EAM (force field) gives the (110) surface plane of CoNi₂Cu₂ in I4/mmm, #139 (film thickness 5.3 Å) a specific surface energy of 1.76 J/m².

PET-OMat-S (machine-learned potential) gives the (001) surface plane of InScO₃ in C2/m, #12 (film thickness 13.3 Å) a specific surface energy of 0.71 J/m².